First-principles data

crystal, space group, system, functional, computed electronic band gap [eV]
MoSbBi, I4/mmm, under 2 GPa pressure, HSE06+D3(BJ), 0.00
Ga2At3, I41/amd, +0.75% biaxial strain in the (110) plane, r2SCAN, 0.00
Na₂InGaH₄ (sodium indium gallium hydride), Amm2, -, r2SCAN+D4, 1.20
Ca₂SnGeSe₄, P2/m, -0.75% equibiaxial strain in (001), AK13, 1.86